Calculated properties

tetragonal Ga6CoSr (P4/mmm); r²SCAN; DOS at EF: 0.39 per eV per atom
tetragonal Pd3LaSi (P4mm); r²SCAN; volume-normalised absorption cross-section of a small spherical particle in water over 400–700 nm: 19 μm²/μm³; volume-normalised absorption cross-section of a small spherical particle in water over 700–1350 nm: 5.8 μm²/μm³
rhombohedral AuPt2Sc4 (R-3m); r²SCAN; imaginary dielectric function ε2 (interband only) at 0.5 eV: 74; imaginary dielectric function ε2 (interband only) at 0.75 eV: 45; imaginary dielectric function ε2 (interband only) at 1 eV: 39; imaginary dielectric function ε2 (interband only) at 1.25 eV: 27; imaginary dielectric function ε2 (interband only) at 1.5 eV: 19; imaginary dielectric function ε2 (interband only) at 2 eV: 9.5
Sr2Au7Zn (P-4m2); r²SCAN; DOS at EF: 0.48 per eV per atom
cubic PtBaSi (P2_13); r²SCAN; PDOS(EF) of barium 5d orbitals per eV per atom of Ba: 0.20; PDOS(EF) of platinum 5d orbitals per eV per atom of Pt: 0.10; PDOS(EF) of silicon 3p orbitals per eV per atom of Si: 0.24
trigonal Eu2CaPo3 (P-3m1); r2SCAN+rVV10; unsigned on-site spin magnetic moment (Eu, w/ SOC): 6.89 μ_B; total spin mag. moment incl. SO coupling: 13.97 μB per formula unit
K5TcO6 (C2/m); r²SCAN; volume: 16.4 A^3/atom
orthorhombic K2As3 (Fmmm); r2SCAN+rVV10; E_hull: 0.0 meV/atom; E_coh: 2.74 eV atom⁻¹; crystallographic density Dx: 3.27 g/cm3